Computed values

| formula | system | functional | remark | ΔE vs. 0.5 KTaO₃ (perovskite) + 0.5 KNbO₃ (perovskite) [meV per formula unit] |
|---|---|---|---|---|
| perovskite KTaO3 with 4 Nb for Ta in 8 formula units | one quasi-random cell, stress-free | LDA | not checked against measurements | 4.1 |